Computed values

formula, symmetry, case, functional, lowest optical phonon at the zone centre (negative if imaginary) [cm⁻¹]
Rh₂In₃, "P3̄m1, no. 164", at 16 GPa, HSE03, 122.6